Simulation summary

- the aqueous cleavage of the Si-H bond of SiH(GeH3)(OH)-H (a cluster model of SiGe) by F⁻, 3 further explicit waters, etchant at 1 mol/L, associative path: LC-ωPBE-D3(BJ)/SMD//B3LYP-D4 (remark: this method missed its lab check; rough, as its top isn't a saddle) Gibbs energy barrier at 25 °C (largest rise from the reactants or any minimum reached first) 93.3 kJ/mol, log10 of the Eyring rate per bond in s⁻¹ (25 °C, 1 mol/L of etchant) -3.6
- Si(CH3)F2–OSiH3 + HF2⁻(aq) (Si–O cleavage, low-k SiCOH cluster model), 3 further explicit waters, etchant at 1 mol/L, associative path: ωB97M-V/C-PCM//B3LYP-D4 (remark: this method missed its lab check; the vibrations don't confirm a saddle) Gibbs energy of the second transition state relative to the separated reactants (H transfer, 25 °C) 43.9 kJ/mol, Gibbs energy of the third transition state relative to the separated reactants (Si-O breaks, 25 °C) 57.4 kJ/mol
- amorphous InZnO_x (In/Zn = 1/3), In atom (bonded to 5 O; to 6 O without the defect; 2.36 Å from the defect) at an O vacancy (charge +2; the missing O was bonded to 2 In and 2 Zn; nearest metals In at 2.4 Å, In at 2.5 Å, Zn at 2.5 Å, Zn at 2.9 Å and Zn at 2.9 Å): r²SCAN (remark: not checked against measurements; a learned potential made the glass; without the cell's charged background, about 0.2 eV higher per unit of positive charge; with the core hole its sign may differ) initial-state In 1s binding-energy shift (relative to its element's mean in the defect-free film) 0.37 eV, initial-state In 1s binding-energy shift (relative to the same atom without the defect) 0.27 eV
- 2 H added to a Ga vacancy near the interface of a-Al2O3 deposited on a-InGaZnO4, 2.2 Å into the amorphous InGaZnO4 from interface 1: r²SCAN (remark: one site in one model; an unsure charge correction; the passivant doesn't stay bonded at the defect; includes a wider rearrangement of the stack; not checked against measurements) passivation reaction energy (negative if exothermic) exchanging atoms with H2 molecules (Fermi level at mid-gap of amorphous InGaZnO4) -4.28 eV
- a-InGaZnO (In:Ga:Zn = 4:1:1), Ga atom (bonded to 4 O; 3.73 Å from the defect) at an O vacancy holding one H (charge +1; as H on metal; the missing O was bonded to 2 In and 1 Ga; nearest metals Ga at 1.7 Å, In at 2.4 Å, In at 2.6 Å, In at 3.3 Å and In at 3.6 Å): LAK on r²SCAN geometries (remark: such values missed their lab check; a learned potential made the glass) quadrupole coupling C_Q of ⁷¹Ga 10.9 MHz
- gas-phase ion-pair formation e⁻ + SbMe2(OSiMe3) → SbMe(OSiMe3)⁺ + CH3⁻ + e⁻: r²SCAN-D4//ωB97X-D3(BJ) (remark: not checked against measurements) thermochemical threshold energy at 0 K 9.52 eV
- PbZrO3 (Pbam), interstitial Na: HSE06 (remark: a lower state may be missing; the carriers may be the host's own; a further charge may be stable; this method missed its lab check) only stable charge 1 e
- theta-aluminum oxide (C2/m), defect pair of a missing Al atom and a N-on-O substitution, charge +3, spin 1/2, on the Al site with 4 O at a mean 1.77 Å and the O site with 3 Al at a mean 1.83 Å, about Cs symmetry, nucleus: N with 3 O at 1.32 to 1.34 Å, part of the defect and with the most spin: HSE06 isotropic ¹⁴N hyperfine coupling a 124 MHz, axial ¹⁴N hyperfine coupling b (A∥ = a + 2b) 32.0 MHz, quadrupole coupling eQVzz/h of ¹⁴N -5.52 MHz, field-gradient asymmetry η 0.04, net spin on the atom (in its Voronoi cell) 0.498 electrons, net s spin on the atom (in its PAW sphere) 0.044 electrons
- elementary step Al(CH3)2Cl* → Al(CH3)2* + Cl* on CoAl(110) (Al/Co termination, PF3 precoverage 3.3 nm⁻²), 0.91 nm² cell: harmonic transition-state theory on rev-vdW-DF2 (remark: this method missed its lab check on clean surfaces' barriers; an adsorbate has partly split; the saddle is mainly another motion than the bond's breaking; may be too fast, as any rise to the separated fragments isn't counted) log10 of the forward rate constant in s⁻¹ (200 °C) 10.6, log10 of the forward rate constant in s⁻¹ (300 °C) 10.9, log10 of the forward rate constant in s⁻¹ (400 °C) 11.1
- carbon at the coincidence-lattice interface of iridium (111) with the oxygen-terminated (0001) face of α-quartz SiO2, one solute atom per 0.83 nm², matched at 13:4 surface cells, rotated by 13.9°, SiO2 strained by -0.4% and -0.4%: r²SCAN (remark: not checked against measurements; an idealized interface, with no sites tried inside the SiO2; the partner has distorted; may depend strongly on the coverage) segregation energy from an interstitial site in bulk Ir (negative if bound) (most stable site) -2.87 eV
- amorphous InGaZnO4 with a surface OH density of 6.9 nm⁻², surface Ga atom (bonded to 4 O; 1.7 Å below the adsorbate-free surface's top heavy atom) beside the adsorbed product of the step O-In(acac)2* + H2O → O-In(OH)(acac)* + Hacac (earlier: In(acac)3 binds at O-H and loses acac as Hacac), coverage 0.86 per nm²: HSE06 ΔSCF on r²SCAN+rVV10 geometries (remark: its lab check passed, but had no case like this; one small patch, and a learned potential made the glass; the surface is metastable, as it has a lower form; the product may have lower forms) core-level Ga 2p3/2 binding-energy shift (relative to the substrate's own line) -0.17 eV
- amorphous InGaO_x (In/Ga = 2/1), O atom (bonded to 2 In and 2 Ga; 3.48 Å from the defect) at an O vacancy holding one H (charge -1; as H on metal; the missing O was bonded to 2 In and 2 Ga; nearest metals In at 1.6 Å, In at 2.0 Å, Ga at 2.2 Å, Ga at 3.0 Å and Ga at 3.3 Å): HSE06 on r²SCAN geometries (remark: such values missed their lab check; a learned potential made the glass; it may ionize in a larger cell; metals trap two of the electrons, and in HSE06 such forms are almost never as stable as charge +1; includes a lasting rearrangement of the glass) quadrupole coupling C_Q of ¹⁷O -2.94 MHz
- COOH* on Ru(10-15) at an acac precoverage of 1.8 nm⁻², 1.69 nm² cell, acac: acetylacetonate: rev-vdW-DF2 shortest bond from adsorbate O to surface Ru 2.12 Å, shortest bond from adsorbate C to surface Ru 2.02 Å, longest O-C bond length within the adsorbate 1.34 Å, O-H bond length within the adsorbate 0.98 Å
- antipolar orthorhombic (Pbca) ZrO2 with Ba on 6.25% of the cation sites and compensating vacancies on 3.12% of the O sites, clamped to the polar phase's (001) plane at 0% biaxial strain, in its own lowest orientation, one quasi-random Zr30Ba2O62 cell: r²SCAN (remark: not checked against measurements) energy relative to the polar Pca21 film -18.8 meV per formula unit
- am-Ga2O3, O atom (neighbours Ga at 1.81 Å (which has 4 O), Ga at 1.85 Å (4 O), Ga at 2.01 Å (4 O); 2.46 Å from the defect) at an O vacancy with one H 2.1 Å away (charge -1; as H on metal; the missing O was bonded to 3 Ga; the metals nearest to the vacant site are Ga at 1.4 Å, Ga at 1.6 Å, Ga at 2.2 Å, Ga at 3.2 Å and Ga at 3.6 Å): LAK on r²SCAN geometries (remark: such values missed their lab check; a learned potential made the glass; metals trap two of the electrons; the sign means little, as η is near 1) quadrupole coupling C_Q of ¹⁷O -4.74 MHz, field-gradient asymmetry η 0.93
- amorphous GaZnO_x (Ga/Zn = 1/5), Zn atom (bonded to 4 O; 3.69 Å from the defect) at interstitial H (charge -1; as H on metal; nearest metals Zn at 1.6 Å, Zn at 1.7 Å, Zn at 2.4 Å, Zn at 2.4 Å and Zn at 3.0 Å): r²SCAN (remark: not checked against measurements; a learned potential made the glass; usually not the lowest form at this charge; without the cell's charged background, about 0.2 eV higher per unit of positive charge; with the core hole its sign may differ) initial-state Zn 1s binding-energy shift (relative to its element's mean in the defect-free film) -0.01 eV, initial-state Zn 1s binding-energy shift (relative to the same atom without the defect) 0.02 eV
- β-Si3N4(0001) with 6.0 NH2 and 6.0 NH per nm², etch step (*N)SiF3 + HCl(g) + NH3(g) → *NH + NH3(g) + SiClF3(g) (HCl breaking the last Si-N back bond, with NH3 as the proton's relay; once the site has reacted with 2 HF), 1.50 nm² cell: HSE06-D3(BJ)//r²SCAN+rVV10 (remark: r2SCAN+rVV10 missed its lab check on barriers; a higher saddle may lie on the way) transition-state energy (relative to the separated reactants) -0.38 eV, reverse barrier (from the adsorbed products) 1.14 eV
- a-InGaZnO (In:Ga:Zn = 1:4:1), O atom (bonded to 2 Ga and 1 Zn; 3.10 Å from the defect) at an O vacancy (charge 0; the missing O was bonded to 2 Ga and 1 Zn; nearest metals Ga at 1.6 Å, Zn at 1.7 Å, Ga at 2.2 Å, Ga at 2.6 Å and In at 3.3 Å): r²SCAN (remark: not checked against measurements; a learned potential made the glass; with the core hole its sign may differ) initial-state O 1s binding-energy shift (relative to its element's mean in the defect-free film) -0.16 eV, initial-state O 1s binding-energy shift (relative to the same atom without the defect) -0.09 eV
- Ir(acac)3 adsorbed on Ir(211) precovered with 2.2 B per nm², 1.82 nm² cell, acac: acetylacetonate: r²SCAN+rVV10//rev-vdW-DF2 (remark: the same calculation in rev-vdW-DF2 missed its lab check on clean surfaces) adsorption energy (negative if bound) -3.72 eV, change in adsorption energy from the clean surface (positive if weaker) 0.27 eV
- bare NiSi(010), in the setting Pnma, whose b is the shortest axis, Si atom (bonded to 3 C and N; one of 2 alike) of intact adsorbed SiMe3(NHSiMe3), coverage 0.44 per nm²: r²SCAN ΔSCF on r²SCAN+rVV10 geometries (remark: not checked against measurements; the thin slab distorts; the surface is metastable, as it has a lower form; at best metastable, as a reacted form is lower) core-level Si 2p3/2 binding-energy shift (relative to Si bonded to N and 3 C in gaseous SiMe3(NHSiMe3), after adding the adsorbate-free surface's work function) 0.48 eV, initial-state part of the Si 2p3/2 shift (relative to Si bonded to N and 3 C in gaseous SiMe3(NHSiMe3), after adding the adsorbate-free surface's work function) 2.18 eV, final-state (screening) part of the Si 2p3/2 shift (relative to Si bonded to N and 3 C in gaseous SiMe3(NHSiMe3), after adding the adsorbate-free surface's work function) -1.70 eV
- antipolar orthorhombic (Pbca) Hf0.5Zr0.5O2 with Al on 6.25% of the cation sites and compensating vacancies on 1.56% of the O sites, clamped to the polar phase's (001) plane at +1% biaxial strain, in its own lowest orientation, one quasi-random Hf15Zr15Al2O63 cell: r²SCAN+rVV10 volume per cation site 33.26 Å³, mean in-plane stress (positive if tensile) 3.7 GPa
- quartz-type germania, Sn in an interstitial position, in the lowest form on its migration path: PBEsol (remark: depends on the cell's size; a rival form or path lies close; not checked against measurements) lowest principal value of the elastic dipole (positive if it expands the crystal) (charge +4, Fermi level at the valence band top) -7.5 eV, middle principal value of the elastic dipole (positive if it expands the crystal) (charge +4, Fermi level at the valence band top) -2.9 eV, highest principal value of the elastic dipole (positive if it expands the crystal) (charge +4, Fermi level at the valence band top) 1.7 eV
- HfO2 (Pca21), Sc on Hf's site next to Si on Hf's site, charge 0, spin 1/2, about C1 symmetry, nucleus: Hf with 7 O at 2.05 to 2.37 Å, 3.57 Å from the atom with the most spin: DD-PBE0 on HSE06 geometries (remark: a lower, rearranged state exists; the electron may be partly the host's own; the isotropic part lacks core polarization) isotropic ¹⁷⁷Hf hyperfine coupling a -4.18 MHz, axial ¹⁷⁷Hf hyperfine coupling b (A∥ = a + 2b) 0.13 MHz
- the reaction SiH3CH3* → SiH2CH3* + H* on Si-terminated tetragonal WSi2(112) precovered with 8.0 Cl per nm², 1.24 nm² cell: harmonic transition-state theory on r²SCAN+rVV10//rev-vdW-DF2 (remark: the same calculation in rev-vdW-DF2 missed its lab check on clean surfaces' barriers; the surface itself rearranges; the layer rearranges into a higher form than its reference, and a lower one may exist; the layer rearranges into a lower form than its reference; the layer has a lower arrangement that the search missed; counts from the reactant's rearranged layer; the top may be too high, as its layer is in a higher form than the reactant's; may include a further rebuilding of the surface) log10 of the backward rate constant in s⁻¹ (300 °C, per site at unit coverages) -2.2
- gas-phase dissociative ionization e⁻ + Sn(Me-amd)2 → Sn(Me-amd) + Me-amd⁺ (rearranged) + 2 e⁻, Me-amd: N,N'-dimethylacetamidinato: ωB97M-V//ωB97X-D3(BJ) (remark: not checked against measurements) thermochemical threshold energy at 0 K 11.30 eV
- oxygen vacancy near the a-HfO2/a-SiO2 interface (model 2), 1.2 Å into the amorphous SiO2 from interface 1, total charge 0, reaction: Si-Si + H2 → Si-H + H-Si: r²SCAN+rVV10 + transition-state theory with a kT/h prefactor (remark: one path at one site in one model; an end point may not be fully relaxed; may include a change elsewhere in the stack; the products have a lower arrangement; not checked against measurements) log10 of the zero-point-corrected reverse rate per second (at 125 °C) -10.5, log10 of the zero-point-corrected reverse rate per second (at 400 °C) -0.7
- rhombohedral LAO, defect pair of a missing Al atom and a N-on-O substitution, in its lowest form at each charge: HSE06 (remark: rough, as the host's stress is far from linear; the supercell may bias an open shell's anisotropy; not checked against measurements) slope of the formation energy with tensile biaxial strain in the (001) plane (charge +1, Fermi level at the valence band top) -129 meV/%, slope of the formation energy with tensile strain under uniaxial stress along [100] (charge +1, Fermi level at the valence band top, minimum over orientations) -98 meV/%, slope of the formation energy with tensile strain under uniaxial stress along [100] (charge +1, Fermi level at the valence band top, maximum over orientations) 15 meV/%
- the gas-phase dissociative ionization e⁻ + VCpF → VCp + F⁺ + 2 e⁻: ωB97M-V//ωB97X-D3(BJ) (remark: not checked against measurements) thermochemical threshold energy at 0 K 24.13 eV
- proton bound to O at the head-to-tail 90° domain wall on (101) in tetragonal PbTiO3, charge +1, defect at (0, 0.5, 0.5) of the non-polar parent's cell, one defect per 89 Å² of wall: PBEsol on r²SCAN+rVV10 geometries (remark: not checked against measurements; the periodic cell distorts the wall's potential step; uncorrected for its images' field, which can attract the wall; a lower bound) highest overall climb for the wall to pass the defect (easier direction) 0.123 eV, highest overall climb for the wall to pass the defect (harder direction) 0.138 eV
- AlHCl2 adsorbate on the Al/Ru-terminated RuAl(110) facet: rev-vdW-DF2 (remark: this method missed its lab check on binding energies; some starts fell apart, so it may be short-lived) harmonic free energy of adsorption at 10 Pa (200 °C) -1.65 eV, harmonic free energy of adsorption at 10 Pa (300 °C) -1.40 eV, harmonic free energy of adsorption at 10 Pa (400 °C) -1.15 eV
- zinc-blende SiGe (F-43m), interstitial O next to interstitial O, an ordered alloy, charge 0, Cs symmetry, local vibrational mode: the 3rd highest of 7, shared by the defect's O and O: r²SCAN isotope shift of the harmonic wavenumber (¹⁸O in place of ¹⁶O at both of the defect's O) -20.9 cm-1, isotope shift of the harmonic wavenumber (³⁰Si in place of ²⁸Si at a Si 1.61 Å from the defect's O) -5.4 cm-1
- gas-phase protolysis Pt(CH3)CpI2 + HI → PtCpI3 + CH4: ωB97X-D3(BJ) activation entropy at 298 K and 1 bar (from separated reactants, singlet path) -146.6 J/(mol K), zero-point contribution to the activation enthalpy (from separated reactants, singlet path) -0.8 kJ/mol